DFT results

Within r²SCAN, CoRu₂B₂ (P4/mbm) is found to have a distance between nearest boron atoms of 1.85 Å, a Co–B nearest-neighbor distance of 2.11 Å and a Ru–B nearest-neighbor distance of 2.26 Å.
ZrAuAl₂ (Cmcm) was studied in r²SCAN, where its Au–Al nearest-neighbor distance equals 2.59 Å and its Zr–Au nearest-neighbor distance equals 2.96 Å.
C10H9CuN2O8 (P-1) was studied in r2SCAN+rVV10, where its Cu–O nearest-neighbor distance equals 1.85 Å.
Hf₆BP₂ (P6̄2m) was studied in r²SCAN, where its Hf–B nearest-neighbor distance equals 2.47 Å and its Hf–P nearest-neighbor distance equals 2.73 Å.
Within r²SCAN, NbFeRhPt (Pmmm) is found to have a Fe–Pt nearest-neighbor distance of 2.71 Å and a Nb–Rh nearest-neighbor distance of 2.71 Å.
Sr3RhZn2 (Pnma) was studied in r²SCAN, where its Rh–Zn nearest-neighbor distance equals 2.54 Å, its Sr–Rh nearest-neighbor distance equals 3.12 Å and its Sr–Zn nearest-neighbor distance equals 3.15 Å.
HgCdSe2 (Pmn21) was studied in r2SCAN+rVV10, where its Cd–Se nearest-neighbor distance equals 2.64 Å and its Hg–Se nearest-neighbor distance equals 2.66 Å.
Within r²SCAN, MgPd₇Si₂ (I4/mmm) is found to have a Pd–Si nearest-neighbor distance of 2.39 Å and a Mg–Pd nearest-neighbor distance of 2.80 Å.
Within r²SCAN, Sc2HfZn8 (C2/m) is found to have a distance between nearest zinc atoms of 2.28 Å, a Hf–Zn nearest-neighbor distance of 2.78 Å and a Sc–Zn nearest-neighbor distance of 2.78 Å.
Within r²SCAN, Sr₃Pt₂Cu₄ (C2/m) is found to have a distance between nearest copper atoms of 2.39 Å, a Pt–Cu nearest-neighbor distance of 2.48 Å and a Sr–Pt nearest-neighbor distance of 3.22 Å.
Pt₂TaGa (P6₃/mmc) was studied in r²SCAN, where its Pt–Ga nearest-neighbor distance equals 2.56 Å and its Pt–Ta nearest-neighbor distance equals 2.80 Å.
CaHfCl6 (P-31c) was studied in r2SCAN+rVV10, where its Hf–Cl nearest-neighbor distance equals 2.46 Å and its Ca–Cl nearest-neighbor distance equals 2.72 Å.
Nb4Rh5Ir (P-1) was studied in r²SCAN, where its Nb–Rh nearest-neighbor distance equals 2.67 Å and its Nb–Ir nearest-neighbor distance equals 2.70 Å.
Within r²SCAN, Li₃CuU₂S₆ (P1̄) is found to have a Cu–S nearest-neighbor distance of 2.26 Å, a Li–S nearest-neighbor distance of 2.57 Å and a U–S nearest-neighbor distance of 2.65 Å.
Within r²SCAN, Ca₁₂Zn₆Al (Im3̄) is found to have a distance between nearest zinc atoms of 2.53 Å, a Ca–Zn nearest-neighbor distance of 3.00 Å and a Ca–Al nearest-neighbor distance of 3.58 Å.
Within r²SCAN, LuAlCO (P63mc) is found to have an Al–O nearest-neighbor distance of 1.80 Å, an Al–C nearest-neighbor distance of 2.09 Å and a Lu–O nearest-neighbor distance of 2.24 Å.